First-principles data

With transition-state theory on rev-vdW-DF2//r²SCAN+rVV10 (no better than guessing on published processes), we obtain for the initial uptake of HfCl4 after the inhibitor pyridine (100 Pa; a full layer wherever it stays) on bare Cu(111) versus amorphous HfO2 with 6.7 OH per nm² (precursor at 10 Pa) (remark: this method missed its lab check on sticking probabilities; first steps on ideal surfaces, not a film's selectivity; one patch of a glass that a learned potential made; the limits are for a further step that takes 1 s or no time; this approach missed its lab check on selectivity; uptake on Cu(111) is rough; uptake on HfO2 may be too high) a log10 uptake-rate ratio, Cu(111) over HfO2, at 150 °C (lower bound) of -8.8, a log10 uptake-rate ratio, Cu(111) over HfO2, at 250 °C (lower bound) of -10.2, a log10 uptake-rate ratio, Cu(111) over HfO2, at 350 °C (lower bound) of -11.1, an upper estimate of log10 of the uptake rate on Cu(111) relative to HfO2 at 150 °C of 0.0, an upper estimate of log10 of the uptake rate on Cu(111) relative to HfO2 at 250 °C of 0.0 and an upper estimate of log10 of the uptake rate on Cu(111) relative to HfO2 at 350 °C of -0.1.